tetragonal MgHgTe2 (space group P4/mmm, No. 123) was studied in MACE-MPA-0 (machine-learned potential) (remark: without LO-TO splitting), where its top optical phonon equals 101 cm-1.

InTe (space group P63/mmc) (-3.6% biaxial strain in the (0001) plane) was studied in PBEsol+D3(BJ), where its energy relative to the unstrained cell equals 19.56 meV/atom and its mean in-plane stress, positive in tension equals -2.780 GPa.